| Crystal | Space group | System | Theory | Remark | E_vac − EF [eV] |
|---|---|---|---|---|---|
| BaIr₂Sn₂(101) surface | I4/mmm, No. 139 | film thickness 8.3 Å | TM | - | 3.61 |
| Ti₆NiAs₂ | - | film, in (10-10) orientation,, about 12 Å thick, orientation given in the ordered crystal's axes, with niobium in place of the outermost titanium | hybrid DFT (HSE06) | - | 4.34 |
| TaNbNi | Fmmm | (110) surface, 4.2 Å film | DFT (r2SCAN) | - | 4.05 |
| Sc₃HfCu₂(110) surface | P4mm, No. 99 | film thickness 6.7 Å | DFT-PBEsol | - | 3.35 |
| RuCoGaGe(110) surface | F-43m, No. 216 | film thickness 6.2 Å | HSEsol | - | 4.84 |
| IrPt3Sb8 | R-3 | (0001) surface, 7.5 Å film | hybrid DFT (HSE06) | - | 4.57 |
| CoNi₃(11-20) surface | P-6m2, No. 187 | film thickness 6.1 Å | hybrid DFT (HSE06) | doubtful: the cells may be in different spin or electronic states, so their differences needn't come from the stated change | 4.24 |
| LaRuNAs(100) surface | P4/nmm, No. 129 | film thickness 4.0 Å | hybrid DFT (HSE06) | - | 3.14 |
| SrCd₂Ge₂(100) surface | I4/mmm, No. 139 | film thickness 6.7 Å | rev-vdW-DF2 | - | 3.99 |
| Hf₂Pd₃In(10-10) surface | P-3m1, No. 164 | film thickness 4.0 Å | DFT (r2SCAN) | - | 4.00 |
| Mg2AuAg | Fm-3m | (110) surface, 13.9 Å film | DFT (r2SCAN) | - | 4.10 |
| Ti3C2N | Immm | (010) surface, 10.6 Å film | r²SCAN-L | - | 3.63 |